At the harmonic transition-state theory on RPBE//rev-vdW-DF2 level, the reaction Ti(N(CH3)2)3(Cp)* → Ti(N(CH3)2)2(Cp)* + N(CH3)2* on Si-terminated C54-TiSi2(111) precovered with 4.4 I per nm² (1.82 nm² cell) (remark: the layer rearranges into a higher form than its reference, and a lower one may exist; may be too fast, as any rise to the separated fragments isn't counted) shows a log10(sr) at 300 °C, with sr the reactive sticking coefficient without blocking by the layer of -30.6.
At the HSE06 (partly with r²SCAN force constants) + T-matrix and Boltzmann transport level, a Rh-for-Zn substitution in OZn (charge q = 0, 2S = 3, n_def = 1×10²⁰ cm⁻³) (remark: the same calculation in r2SCAN missed its lab check; leaves out scattering by the defect's spin or reorientation) shows an average inverse relaxation time for phonon-defect scattering at 1.5 THz (mass term only) of 0.36 ns⁻¹, an average inverse relaxation time for phonon-defect scattering at 2 THz (mass term only) of 1.6 ns⁻¹, an average inverse relaxation time for phonon-defect scattering at 3 THz (mass term only) of 18 ns⁻¹ and an average inverse relaxation time for phonon-defect scattering at 4 THz (mass term only) of 14 ns⁻¹.
At the rev-vdW-DF2 level, [CH3][N]1[SiH]2[N]([CH3])[C]12[CH3] adsorbed on Ni(111) (remark: some starts fell apart, so it may be short-lived) shows a minimum bond length from adsorbed-species silicon to surface nickel of 2.20 Å, a minimum bond length from adsorbed-species hydrogen to surface nickel of 1.57 Å, a longest C-N bond length in the adsorbate of 1.44 Å, a N–Si bond length in the adsorbate of 1.86 Å, a Si–H bond length in the adsorbate of 1.74 Å and a Si–C bond length in the adsorbate of 2.32 Å.
At the r²SCAN molecular dynamics level, the recoil ejection of O from the surface of initially bare cubic TaN(100), then modified (N replaced by O: 7.8 per nm²) (PKA: outermost O with 2 O–Ta bonds to the surface, E_PKA = 9.367 eV, direction: outward normal, cell: 0.77 nm², temperature: 0 K, one trajectory) shows a maximum restoring force on the O atom of 6.48 eV/Å, a vertical distance risen by O at the point of strongest force of 0.80 Å, an ejection angle from the surface normal as the O clears the surface of 17 degrees, a parallel kinetic energy E∥ of O on clearing the surface of 0.06 eV, a slab kinetic energy at the moment of O escape of 0.15 eV and a max atomic displacement (slab atoms, at the time of O escape) of 0.09 Å.
At the harmonic transition-state theory on r²SCAN+rVV10//rev-vdW-DF2 level, the surface reaction Al(N(CH3)2)(C5H4C2H5)(ad) → Al(N(CH3)2)(ad) + C5H4C2H5(ad) on Al/Ru-terminated RuAl (110) (remark: the same calculation in rev-vdW-DF2 missed its lab check on barriers; the barrier may be far too high, as the top wasn't joined to the reactant; no saddle, as the path falls straight to the products; the slab's lower magnetic state isn't used) shows a 300 °C reverse rate constant per site at unit coverages, log10(k/s⁻¹) of 8.0.
According to optB88-vdW//rev-vdW-DF2, the reaction Rh(MeCp)(chd)(g) + 3/2 O3(g) → Rh(s) + cyclo[C(CH2)CHCHCHCH](g) + C6H6(g) + 3/2 O2(g) + 3/2 H2O(g) (chd: 1,3-cyclohexadiene) (remark: this method missed its lab check, putting depositions too far uphill) has a reaction energy (electronic) of -4.67 eV, a Gibbs free energy change at 200 °C for gaseous reactants and products each at 1 bar of -6.60 eV, a Gibbs free energy change at 300 °C for gaseous reactants and products each at 1 bar of -6.99 eV and a Gibbs free energy change at 400 °C for gaseous reactants and products each at 1 bar of -7.37 eV.
At the rev-vdW-DF2 level, the reaction SiBrI2* → SiI2* + Br* on Si-terminated ZrSi2(021) (axes c < a < b) (remark: not checked against measurements) shows a reaction energy relative to isolated adsorbed species, without coadsorbate interactions of -0.85 eV.
At the r²SCAN level, a Si dangling bond (backed by three Si) with added F near the interface of SiO2 on Si0.75Ge0.25(001) strained to Si (at a depth of 0.8 Å in the Si0.75Ge0.25 from interface 2) (remark: one site in one model; shallow levels aren't counted; a lower structure may be missing) shows a thermodynamically stable charge state for all Fermi levels in the Si0.75Ge0.25 gap of 0.00 e.
At the r²SCAN+rVV10 level, polar orthorhombic (Pca21) Hf0.5Zr0.5O2 with Tb on 18.8% of the cation sites and compensating vacancies on 4.69% of the O sites (no applied stress, random alloy modelled by one Hf13Zr13Tb6O61 SQS, single-domain, axis convention: 1 the longest axis, 3 parallel to P on the fluorite-referenced branch) (remark: the polar phase is strongly distorted; a more distorted form of the stress-free polar phase is lower) shows a clamped-ion piezoelectric coefficient e33 of 0.41 C/m2, an internal-strain part of the piezoelectric stress constant e33 of -0.69 C/m2 and an unrelaxed-ion elastic constant C33 of 420 GPa.
At the rev-vdW-DF2 level, the reaction Ru(CH2CHCH2)2(cod)* → Ru(cyclo[CCH2CH2CHCHCH2CH2CH])(CH2CHCH2)2* + H* on Ru(0001) precovered with 1.9 CH2CHCH2 per nm² (1.59 nm² cell, cod: 1,5-cyclooctadiene) (remark: this method missed its lab check on clean surfaces' barriers; the barrier may be too high, as the path starts above the reactants' lowest state; any barrier to entering the layer is left out) shows a saddle-point energy with respect to the gaseous reactant of 0.02 eV.
At the rev-vdW-DF2 level, O-precovered Mo(110) (10.7 O per nm²) with adsorbed MoBr4 (in-plane cell area 1.12 nm²) (remark: a bond is so stretched that an adsorbate may be little more than its pieces; the layer rearranges into a higher form than its reference, and a lower one may exist; it may split as it lands; the layer has a lower arrangement that the search missed) shows a shortest adsorbate-surface Mo-Mo bond length of 2.67 Å, a minimum bond length from adsorbed-species bromine to surface molybdenum of 2.62 Å and a longest Mo-Br bond length in the adsorbate of 2.91 Å.
According to ωB97X-D3(BJ), the abstraction reaction Ni(TMEDA)Cl2 + F -> Ni(CH3N(CH2)CH2CH2N(CH3)CH3)Cl2 + HF (gas phase) (tmeda: tetramethylethylenediamine) has a F-H bond length in the second product (bond formed by the reaction) of 0.93 Å, a Mayer bond index for the F-H bond formed in the second product of 0.97 and a q_Hirshfeld(F) in product 2 of -0.22 e.
At the HSE level, C on the Si site adjacent to a native C interstitial in 4H-CSi (P6_3mc) (4H polytype, charge +1, spin 1/2, on the quasi-cubic site of Si, about Cs symmetry, nucleus: C with 1 C at 1.52 Å and 3 Si at 1.88 to 1.98 Å, 1.52 Å from the atom with the most spin, mean of 2 alike) shows an A(¹³C) principal value (smallest in magnitude) of -7.83 MHz, an A(¹³C) principal value (second largest in magnitude) of -17.6 MHz, a largest-magnitude principal value of the ¹³C hyperfine tensor of -19.3 MHz and a core-polarization correction to the ¹³C Fermi-contact hyperfine coupling of -0.69 MHz.
At the r²SCAN molecular dynamics level, one impact of a neutral 25 eV Xe atom on freestanding graphene (θ = 0°, trajectory passing 1.10 Å from one outermost C and 1.11 Å from a second outermost C, substrate at 0 K, snapshot at the projectile's peak force) (remark: one trajectory, not a mean) shows a force acting on the projectile of 18.8 eV/Å, a distance from the impinging particle to its closest carbon neighbor of 2.28 Å and a projectile position along the inward surface normal, with the highest host atom as zero of -1.44 Å.
According to GGA-PBEsol, Ru at the Σ7 (321)[-111] symmetric tilt grain boundary in fcc Cu (one solute atom per 0.96 nm²) (remark: only its sign in r2SCAN was checked against measurements) has a free-surface minus interface segregation energy per solute atom (Rice-Wang, negative = embrittling), with the solute at its as-cleaved surface site of 0.55 eV.
According to PBEsol on HSE06 geometries, a S-for-O substitution adjacent to a S-for-O substitution in alpha-quartz O2Si (P3_221) (charge +1, spin 1/2, about C2 symmetry, nucleus: O with 2 Si at 1.60 to 1.62 Å, 2.89 Å from the atom with the most spin, mean of 2 alike) has an isotropic hyperfine parameter a for ¹⁷O of -8.66 MHz, an anisotropic ¹⁷O hyperfine coupling constant b (A∥ = a + 2b) of -4.37 MHz, a nuclear quadrupole coupling constant of ¹⁷O of -4.81 MHz and a ∫(ρ↑ − ρ↓) dV over the atom's Voronoi cell of 0.028 electrons.
According to PBE0-D3(BJ)//ωB97X-D3(BJ), the gas-phase reaction between SiH2I2 and SiF2 yielding the insertion product SiHF2SiHI2 has an enthalpy change from reactants to products at 298 K of -141.3 kJ/mol.
According to r²SCAN with semicore states, an O atom (bonded to 4 In at 2.16 to 2.29 Å) in amorphous In-Zn-O with In:Zn = 5:1 (defect-free, melt-quenched sample 4) (remark: such values missed their lab check; a learned potential made the glass) has a ¹⁷O quadrupolar coupling constant C_Q of 2.36 MHz.
At the binary-encounter-Bethe (BEB) theory on G0W0 levels//ωB97X-D3(BJ) level, gaseous SnH(NMe2) (name: (dimethylamido)hydridotin) (remark: not checked against measurements) shows an E(σ_max) for electron-impact ionization of 64 eV.
At the r²SCAN molecular dynamics level, the recoil ejection of HfF from the surface of amorphous HfO2 slab, bare before O was replaced by 2 F at 2.5 per nm² (collective outward surface-normal recoil of 17.96 eV on HfF with its co-shared ligands, 3 Hf-O, 3 Hf-F and 1 F-Hf substrate bonds, Hf 2.83 Å below the highest atom, 1.19 nm² cell, 0 K, one trajectory, ejecta = kicked atoms and ligands that came along, less those that separated) (remark: may be off, as the trajectory didn't conserve energy well; a learned potential made the glass) shows a F_restore on the departing fragment, t = 14.07 fs of 8.28 eV/Å, a F_restore on the departing fragment, t = 26.33 fs of 8.05 eV/Å, a F_restore on the departing fragment, t = 42.69 fs of 5.90 eV/Å, a F_restore on the departing fragment, t = 63.1 fs of 3.20 eV/Å, a F_restore on the departing fragment, t = 87.46 fs of 3.51 eV/Å and a F_restore on the departing fragment, t = 115.94 fs of 2.64 eV/Å.
According to r²SCAN with semicore states, an O atom (bonded to 2 In and 2 Ga at 1.97 to 2.22 Å) in amorphous 2:3:1 indium-gallium-zinc oxide (defect-free, melt-quenched sample 5) (remark: such values missed their lab check; a learned potential made the glass) has a ¹⁷O quadrupolar coupling constant C_Q of 2.59 MHz.
According to r²SCAN, an O atom (neighbours Zn at 1.92 Å (which has 5 O), Zn at 1.94 Å (4 O), In at 2.15 Å (4 O); 3.05 Å from the defect) at an O vacancy holding one H (charge +1; as H on metal; the missing O was bonded to 3 In; nearest metals In at 1.7 Å, In at 2.0 Å, In at 3.3 Å, Zn at 3.5 Å and In at 3.6 Å) in amorphous In-Zn-O with In:Zn = 2:1 (remark: such values missed their lab check; a learned potential made the glass; includes a lasting rearrangement of the glass) has a ¹⁷O quadrupolar coupling constant C_Q of 3.50 MHz and an asymmetry parameter of the nuclear quadrupole interaction of 0.21.
At the HSE level, an As-for-In substitution in ordered In0.5Al0.5P (P-4m2) shows an ε(+2/+1) − Ev of 0.72 eV, an Ec − ε(+2/+1) of 1.55 eV, an ε(+1/0) − Ev of 1.09 eV and an Ec − ε(+1/0) of 1.18 eV.
According to rev-vdW-DF2, the band of the Si-H stretch of SiH bonded to three Si (4 modes per cell) at the reacting site after the step SnCl4(g) → SnCl3* + Cl* (at two bonded surface atoms (bare Si and bare Si)) on otherwise hydrogen-terminated Si(110) surface (in-plane cell area of 1.3 nm²) (remark: the product may have lower forms) has an average length of the bonds undergoing the stretching vibration of 1.501 Å.